r²SCAN+rVV10 gives WSeTe (space group #12) an average volume per atom of 24.0 Å³/atom.
GGA-PBEsol predicts that a (100) film of Ba2TaAs3 (thickness ≈ 13 Å, indices referred to the ordered cell, P substituted for the outermost As) has an average nearest-neighbour interatomic distance of 2.732 Å, a thickness t measured between outermost atomic centres of 10.17 Å and a distance from a substituent to the closest unsubstituted atom of the slab of 2.474 Å.
HSE gives a (100) slab of Ni7Al (space group #139) (t_film = 8.7 Å) (remark: doubtful: the cells may be in different spin or electronic states, so their differences needn't come from the stated change) a net spin moment of 0.68 μ_B/atom.
GGA-PBEsol gives MgSc2Sn2 (space group P4/mbm) an average volume per atom of 22.6 Å³/atom.